Calculated properties

[PET-OMAD-S (machine-learned potential)] Zn2Be2MgTe5 (space group R3m) (remark: without LO-TO splitting): highest phonon wavenumber at q = 0 (without LO–TO splitting) = 482 cm⁻¹
[PET-OMAD-S+D3(BJ) (machine-learned potential)] PbBrI (space group R-3m), +1% biaxial strain in the (0001) plane (remark: without LO-TO splitting): highest phonon wavenumber at q = 0 (without LO–TO splitting) = 132 cm⁻¹
[HSE06] niggliite (SnPt) (remark: without LO-TO splitting): highest phonon wavenumber at q = 0 (without LO–TO splitting) = 194 cm⁻¹
[LDA] AuIr3 (space group R-3m) (remark: without LO-TO splitting): highest phonon wavenumber at q = 0 (without LO–TO splitting) = 212 cm⁻¹
[HSE06+D3(BJ)] Sn3SeS5 (space group P3m1), +1.5% biaxial strain in the (0001) plane, other dimensions held (remark: without LO-TO splitting): highest phonon wavenumber at q = 0 (without LO–TO splitting) = 360 cm⁻¹
[PBEsol] InIrZrMg (space group F-43m), +3% uniaxial strain along [110] (remark: without LO-TO splitting): highest phonon wavenumber at q = 0 (without LO–TO splitting) = 300 cm⁻¹
[r²SCAN] Sc2SbTe (space group P4/mmm) (remark: without LO-TO splitting): highest phonon wavenumber at q = 0 (without LO–TO splitting) = 214 cm⁻¹
[PBEsol] Ru2BaS4O2 (space group C2) (remark: without LO-TO splitting): highest phonon wavenumber at q = 0 (without LO–TO splitting) = 595 cm⁻¹
[PET-OMAD-S (machine-learned potential)] ordered Sn2ZnS1.5Se1.5 (space group P3m1), on the lattice of Hg4Zn2S3Se3 (remark: without LO-TO splitting): highest phonon wavenumber at q = 0 (without LO–TO splitting) = 397 cm⁻¹
[PET-MAD-S 1.6 (machine-learned potential)] Zr2Ag3 (space group P4/nmm) (remark: without LO-TO splitting): highest phonon wavenumber at q = 0 (without LO–TO splitting) = 203 cm⁻¹
[PET-OMAD-S (machine-learned potential)] CuPtMo (space group P-6m2) (remark: without LO-TO splitting): highest phonon wavenumber at q = 0 (without LO–TO splitting) = 263 cm⁻¹
[PBEsol] TiTlAuAg2O4 (space group P-42m) (remark: without LO-TO splitting): highest phonon wavenumber at q = 0 (without LO–TO splitting) = 588 cm⁻¹